DFT results

r2SCAN with HSE06 band edges gives Ni substituting for Al (Ni_Al) in ordered In₀.₅Al₀.₅P [#115] (at the chemical-potential limit giving the lowest formation energy, Δμ(Ni) = -0.66 eV, Δμ(Al) = -1.19 eV (elemental references)) (remark: the defect may not keep this charge in a larger cell; not checked against measurements) a formation energy with Fermi level at valence band top (charge +3) of 2.33 eV.

r2SCAN with HSE06 band edges gives Bi substituting for Ga (Bi_Ga) in luzonite Ga₀.₇₅Al₀.₂₅As [#215] (ordered alloy, under the most favorable growth conditions for the defect, Δμ_Bi = 0 eV and Δμ_Ga = -0.85 eV relative to the elemental phases) (remark: the defect may not keep this charge in a larger cell; not checked against measurements) a formation energy with Fermi level at valence band top (charge -1) of 3.88 eV.

r2SCAN+rVV10 with HSE06 band edges + a hydrogenic model with r2SCAN's band mass predicts that interstitial Li in Ge4SeS3 [P-1] (an ordered alloy, in the growth that favours it most, with chemical potentials relative to the elements of -2.18 eV for Li) (remark: a lower state may be missing; not checked against measurements) has a formation energy with Fermi level at valence band top (charge 0) of 2.16 eV.

r2SCAN+rVV10 with HSE06 band edges gives Si on Pb's site in galena (PbS) [Fm-3m] (in the growth that favours it most, with chemical potentials relative to the elements of 0 eV for Si and -0.06 eV for Pb) (remark: not checked against measurements) a formation energy with Fermi level at valence band top (charge +2) of 0.03 eV and a formation energy with Fermi level in mid gap of 0.83 eV.

r2SCAN with HSE06 band edges predicts that S substituting for O (S_O) in low quartz (SiO₂) (at the chemical-potential limit giving the lowest formation energy, Δμ(S) = -1.14 eV, Δμ(O) = -4.53 eV (elemental references)) (remark: the defect may not keep this charge in a larger cell; an unsure finite-size correction; not checked against measurements) has a formation energy with Fermi level at valence band top (charge +3) of -1.16 eV.

r2SCAN with HSE06 band edges predicts that C on As's site in InAl3As4 [P-43m] (an ordered alloy, in the growth that favours it most, with chemical potentials relative to the elements of 0 eV for C and -0.78 eV for As) (remark: not checked against measurements) has a formation energy with Fermi level at valence band top (charge -1) of 2.43 eV and a formation energy with Fermi level in mid gap of 1.35 eV.

r2SCAN with HSE06 band edges predicts that K substituting for Y (K_Y) in Al₃YN₄ [#8] (ordered alloy, under the most favorable growth conditions for the defect, Δμ_K = 0 eV and Δμ_Y = -2.89 eV relative to the elemental phases) (remark: the host itself is unstable; the chemical potentials are unsure; not checked against measurements) has a formation energy with Fermi level at valence band top (charge +3) of 1.99 eV, a formation energy with Fermi level at valence band top (charge +1) of 3.79 eV, a formation energy with Fermi level at valence band top (charge 0) of 4.93 eV, a formation energy with Fermi level at valence band top (charge -1) of 6.47 eV, a formation energy with Fermi level at valence band top (charge -2) of 8.46 eV and a formation energy with Fermi level in mid gap of 4.62 eV.

r2SCAN+rVV10 with HSE06 band edges gives K substituting for Sb (K_Sb) in rhombohedral Sb₂Te₃ (at the chemical-potential limit giving the lowest formation energy, Δμ(K) = -2.08 eV, Δμ(Sb) = -0.27 eV (elemental references)) (remark: an unsure finite-size correction; not checked against measurements) a formation energy with Fermi level at valence band top (charge -2) of 0.66 eV and a formation energy with Fermi level in mid gap of 0.23 eV.

r2SCAN with HSE06 band edges gives vanadium (V, which isn't a vacancy) on Al's site in CuAu-ordered GaAlAs2 [P-4m2] (an ordered alloy, in the growth that favours it most, with chemical potentials relative to the elements of -1.33 eV for V and -1.25 eV for Al) (remark: not checked against measurements) a formation energy with Fermi level at valence band top (charge +2) of 1.52 eV, a formation energy with Fermi level at valence band top (charge +1) of 1.21 eV, a formation energy with Fermi level at valence band top (charge 0) of 1.20 eV, a formation energy with Fermi level at valence band top (charge -1) of 2.79 eV, a formation energy with Fermi level at valence band top (charge -2) of 5.24 eV and a formation energy with Fermi level in mid gap of 1.20 eV.

HSE gives Ca substituting for Al (Ca_Al) in ordered In₀.₁₂₅Al₀.₈₇₅N [#8] (chemically ordered alloy, 2a site, 4 N neighbors, mean bond length 1.91 Å, elemental reservoirs) (remark: not checked against measurements) a formation energy with Fermi level at valence band top (charge +1) of 4.02 eV.

HSE gives C substituting for Cd (C_Cd) in ordered Mg₀.₇₅Cd₀.₂₅Te [#215] (ordered alloy, chemical potentials referenced to the elemental phases) (remark: not checked against measurements) a formation energy with Fermi level at valence band top (charge -2) of 11.01 eV.

r2SCAN with HSE06 band edges gives Ir on Ga's site in Ga3AlP4 [P-43m] (an ordered alloy, in the growth that favours it most, with chemical potentials relative to the elements of -1.21 eV for Ir and -0.42 eV for Ga) (remark: an unsure finite-size correction; not checked against measurements) a formation energy with Fermi level at valence band top (charge -4) of 11.81 eV.

HSE predicts that interstitial Cl (Clᵢ) in m-ZrO₂ (μi = μi(pure element) for every species) (remark: a lower state may be missing; not checked against measurements) has a formation energy with Fermi level at valence band top (charge +3) of -0.13 eV.

r2SCAN with HSE06 band edges + a hydrogenic model with r2SCAN's band mass predicts that Er substituting for Ba (Er_Ba) in tetragonal TiBaO₃ [#99] (Δμ_Er = 0 eV, Δμ_Ba = 0 eV, relative to the elemental phases) (remark: the perfect host is probably unstable at 0 K; the guest's 4f shell is frozen; not checked against measurements) has a formation energy with Fermi level at valence band top (charge 0) of -0.13 eV.

r2SCAN with HSE06 band edges gives Sn substituting for Zn (Sn_Zn) in ordered Mg₀.₅Zn₀.₅O [#26] (ordered alloy, under the most favorable growth conditions for the defect, Δμ_Sn = 0 eV and Δμ_Zn = -0.43 eV relative to the elemental phases) (remark: the host itself is unstable; the chemical potentials are unsure; not checked against measurements) a formation energy with Fermi level at valence band top (charge +1) of -1.30 eV and a formation energy with Fermi level at valence band top (charge 0) of 1.82 eV.

r2SCAN with HSE06 band edges gives interstitial Pd (Pdᵢ) in B₄C [#8] (best-case growth conditions for incorporation, μ_Pd = -0.34 eV with the elemental standard state as zero) (remark: a lower state may be missing; the defect may not keep this charge in a larger cell; an unsure finite-size correction; not checked against measurements) a formation energy with Fermi level at valence band top (charge +3) of 5.57 eV.